First-principles data

| formula | space group | case | functional | compression modulus [GPa] |
|---|---|---|---|---|
| Hf6CuGa2 | P-62m, No. 189 | - | r2SCAN | 128 |
| NiCuZn3Sb3 | P3m1, No. 156 | - | r2SCAN | 82 |
| AlB2-type HoB2 | - | - | PBE | 170 |
| Gd2AsTe | I41/amd | - | r2SCAN | 69 |
| CsAuSb | P63/mmc | - | r2SCAN | 32 |
| CaPbF4 | I41/amd | - | r2SCAN | 82 |
| Sc2HfCu2P4 | P-3m1 | no spin | r2SCAN | 116 |
| SrPb3Mn4O4(BO3)4 | Pm | - | r2SCAN+U | 91 |
| Nb2Ni2In | P4/mbm, No. 127 | - | r2SCAN | 185 |
| LuAuGe | F-43m, No. 216 | spin-restricted | r2SCAN | 101 |
| Sc2CoNiGa2 | P21/m | no spin | PBE | 113 |
| Ti3Sn | Pm-3n | no spin | r2SCAN | 123 |